Simulation summary

HSE06 on r²SCAN geometries gives an O atom (bonded to 1 In, 1 Ga and 1 Zn; 3.46 Å from the defect) at an O vacancy holding two H (charge +2; as one H on metal and a hydroxyl; the missing O was bonded to 1 Ga and 2 Zn; nearest metals Ga at 1.8 Å, Zn at 2.5 Å, Zn at 2.8 Å, In at 3.1 Å and Ga at 3.7 Å) in underdense amorphous InGaZnO4 of density 4.75 g/cm³ (remark: such values missed their lab check; a learned potential made the glass) a ¹⁷O C_Q of 4.81 MHz.